First-principles data

- tetragonal intermetallic Bi₂Zn (I4/mmm): DFT-LDA (remark: doubtful: it includes the strain energy of another functional's geometry) heat of formation 0.20 eV/atom
- SrSeS (Cmme), 2 + 2 superlattice: GGA-PBEsol heat of formation -1.29 eV/atom
- trigonal CdZnSSe (P3m1): SCAN (remark: doubtful: it includes the strain energy of another functional's geometry) heat of formation -0.78 eV/atom
- rhombohedral potassium lithium niobium oxide (KLiNb₂O₆) (R3): GGA-PBEsol heat of formation -2.56 eV/atom
- PtSe2, sheet: MACE-MPA-0 (machine-learned potential) (remark: doubtful: it includes the strain energy of another functional's geometry) heat of formation -0.36 eV/atom
- orthorhombic MnFeCo₂Pt₂Ni₂ (Pmmm), 2/2 superlattice: GGA-PBE heat of formation -0.15 eV/atom
- tetragonal Ba₂SnGeO₆ (P4/mmm), 1/1 superlattice: GGA-PBEsol heat of formation -2.26 eV/atom
- hexagonal ordered Ti₀.₅Zr₀.₅N (P6̄m2): r²SCAN (remark: doubtful: it includes the strain energy of another functional's geometry) heat of formation -1.83 eV/atom
- trigonal cadmium zinc selenide (Cd₂ZnSe₃) (P3m1): GGA-PBEsol heat of formation -0.57 eV/atom
- hexagonal niobium chromium aluminum carbide (NbCrAlC) (P6₃mc): GGA-PBE (remark: doubtful: it includes the strain energy of another functional's geometry) heat of formation -0.29 eV/atom
- tetragonal intermetallic BaAl₄ (I4/mmm): GGA-PBEsol heat of formation -0.25 eV/atom [measured: formation enthalpy = -28 kcal/mol (298 K)]
- trigonal TaWCN (P3m1), 4/4 superlattice: PET-OMat-S (machine-learned potential) heat of formation -0.07 eV/atom